Q: What does r2SCAN+rVV10 give for an O atom (bonded to F and 2 Al of the surface) of reacted atomic O (turned into FO (with F from the slab, on Al)) on fluorinated α-Al2O3(0001) surface with 15.3 bridging F atoms per nm² (adsorbed at an areal density of 0.73/nm²) (remark: other products may be lower)?
A: The adsorbate–surface O–F bond length is 1.43 Å, the shortest adsorbate–surface O–Al distance is 1.83 Å, the longest O–Al bond length to the surface is 1.93 Å and the vertical distance above the highest heavy atom of the adsorbate-free surface is 0.0 Å.